a freestanding (001)-oriented monoclinic Hf0.5Zr0.5O2 (P21/c) thin film with a thickness of 2 cation layers (alternately stacked Hf and Zr planes, 2 F replacing one O at a coverage of 2 substitution(s) per 27 Å² cell on each face) was studied in r2SCAN on r2SCAN+rVV10 geometries (remark: not checked against measurements; the bare film is only metastable), where its energy change from the bare film (per O replaced by 2 F, taking up HF and giving off H2O, negative if favorable) equals -2.509 eV.